First-principles data

r2SCAN meta-GGA gives Ni$_6$Sb in R$\bar{3}$m a nearest-neighbour spacing d(Ni–Ni) of 2.31 Å and a shortest Ni–Sb bond length of 2.49 Å. r2SCAN meta-GGA gives BaF$_8$PbZn$_2$ in I$\bar{4}$ a shortest Zn–F bond length of 1.92 Å, a shortest Pb–F bond length of 2.54 Å and a shortest Ba–F bond length of 2.63 Å. r²SCAN+rVV10 predicts that C17H26N2O9 in P1 has a shortest H–N bond length of 1.02 Å, a shortest C–H bond length of 1.08 Å and a shortest C–O bond length of 1.21 Å. r2SCAN meta-GGA gives CaMg$_5$Zn$_2$ in Immm a shortest Mg–Zn bond length of 2.77 Å and a shortest Ca–Zn bond length of 3.21 Å. r²SCAN+rVV10 gives C$_{16}$H$_{15}$Br$_3$S$_2$ in P$\bar{1}$ a shortest C–H bond length of 1.08 Å, a nearest-neighbour spacing d(C–C) of 1.36 Å, a shortest C–S bond length of 1.72 Å and a shortest C–Br bond length of 1.86 Å. r2SCAN meta-GGA gives Ag$_5$GaZn$_6$ in Immm a shortest Zn–Ga bond length of 2.72 Å and a shortest Ag–Zn bond length of 2.74 Å. r2SCAN meta-GGA predicts that RuZn$_{13}$ in C2/m has a nearest-neighbour spacing d(Zn–Zn) of 2.51 Å and a shortest Ru–Zn bond length of 2.54 Å. r2SCAN meta-GGA gives Pt3Zn2Ga in P-3m1 a shortest Pt–Ga bond length of 2.63 Å and a shortest Pt–Zn bond length of 2.63 Å. r2SCAN meta-GGA predicts that Ge$_{13}$Rh$_4$Y$_3$ in Pm$\bar{3}$n has a shortest Rh–Ge bond length of 2.48 Å, a nearest-neighbour spacing d(Ge–Ge) of 2.62 Å and a shortest Y–Ge bond length of 3.12 Å. r2SCAN meta-GGA gives O$_{12}$P$_4$Sb in P$\bar{1}$ a shortest P–O bond length of 1.44 Å and a shortest Sb–O bond length of 1.95 Å. r2SCAN meta-GGA predicts that O$_4$Rb$_4$Si in P$\bar{1}$ has a shortest Si–O bond length of 1.66 Å and a shortest Rb–O bond length of 2.69 Å. r²SCAN+U gives Br$_6$I$_2$Rb$_3$U in C2/m a shortest U–Br bond length of 2.69 Å, a shortest Rb–Br bond length of 3.52 Å and a shortest Rb–I bond length of 3.56 Å. r2SCAN meta-GGA predicts that RhSc$_2$Zn in P4/mmm has a shortest Sc–Rh bond length of 2.79 Å and a shortest Sc–Zn bond length of 2.88 Å. r²SCAN+rVV10 gives C$_{14}$H$_8$Cl$_2$N$_2$O$_4$ in P$\bar{1}$ a shortest H–O bond length of 1.03 Å, a shortest C–H bond length of 1.08 Å, a shortest C–O bond length of 1.22 Å, a shortest C–N bond length of 1.31 Å, a nearest-neighbour spacing d(C–C) of 1.36 Å and a shortest C–Cl bond length of 1.71 Å. r²SCAN+rVV10 predicts that Fr2NbCl6 in Fm-3m has a shortest Nb–Cl bond length of 2.43 Å and a shortest Fr–Cl bond length of 3.67 Å. r2SCAN meta-GGA gives La$_6$SiSn$_2$ in Amm2 a shortest La–Si bond length of 3.07 Å, a nearest-neighbour spacing d(La–La) of 3.10 Å and a shortest La–Sn bond length of 3.28 Å. r²SCAN+rVV10 predicts that NbSbTe$_4$ in Cmc2$_1$ has a shortest Nb–Te bond length of 2.87 Å and a shortest Sb–Te bond length of 2.90 Å. r²SCAN+U+rVV10 gives RbCaFe2Br8 in P-1 a shortest Fe–Br bond length of 2.31 Å, a shortest Ca–Br bond length of 2.81 Å and a shortest Rb–Br bond length of 3.50 Å. r²SCAN+rVV10 predicts that AgPSe4 in P-1 has a shortest P–Se bond length of 2.20 Å and a shortest Ag–Se bond length of 2.51 Å. r2SCAN meta-GGA gives Co$_2$GeP in P2$_1$/c a shortest Co–P bond length of 2.17 Å and a shortest Co–Ge bond length of 2.31 Å. r2SCAN meta-GGA predicts that ScHf2Pt3 in Pmmn has a shortest Hf–Pt bond length of 2.68 Å and a shortest Sc–Pt bond length of 2.73 Å. r2SCAN meta-GGA predicts that Au$_3$Ba$_2$Ga$_4$Si in P$\bar{4}$m2 has a shortest Au–Ga bond length of 2.65 Å, a shortest Ga–Si bond length of 2.66 Å and a shortest Ba–Ga bond length of 3.49 Å. r²SCAN+U gives Sr2CoScO5 in P21 a shortest Co–O bond length of 1.77 Å, a shortest Sc–O bond length of 2.02 Å and a shortest Sr–O bond length of 2.49 Å. r²SCAN+rVV10 gives C$_{22}$H$_{16}$CuN$_{10}$O$_6$ in P$\bar{1}$ a shortest C–H bond length of 1.08 Å, a shortest O–N bond length of 1.24 Å, a nearest-neighbour spacing d(N–N) of 1.31 Å, a shortest C–N bond length of 1.33 Å and a shortest Cu–N bond length of 2.00 Å.